According to the relaxation of a second structure type (r2SCAN+rVV10), silver indium telluride (I4̄2d) has an uncorrected DFT energy gap of the phase isostructural with α-NaFeO₂ of 0.00 eV.
At the the relaxation of a second structure type (r2SCAN+rVV10) level, Cd₂OTe (I4̄2d) shows an uncorrected DFT energy gap of the phase isostructural with α-NaFeO₂ of 0.00 eV.